DFT results

crystal	system	method	remark	result
reaction CO* → C* + O* on Al-terminated θ-CuAl2(001)	-	harmonic transition-state theory on optB88-vdW//rev-vdW-DF2	the same calculation in rev-vdW-DF2 missed its lab check on barriers	lg(k_fwd/s⁻¹) at 200 °C 9.4; lg(k_fwd/s⁻¹) at 300 °C 10.0; lg(k_fwd/s⁻¹) at 400 °C 10.5; log₁₀(k_−1/s⁻¹), reverse step, per site with θ = 1 for each reacting adsorbate, T = 300 °C -9.5; log10 of the reaction probability per gas-surface collision at 300 °C -0.1
surface-fluorinated α-Al2O3(0001), 15.3 F nm⁻²	reaction AlI2* + F* + HI(g) → AlI3* + HF(g) at a top Al atom (originally bonded to 3 O and 3 F), 1.37 nm^2 surface supercell	HSE06-D3(BJ)//r²SCAN+rVV10	not checked against measurements	ΔE_uptake of the ligand 0.63 eV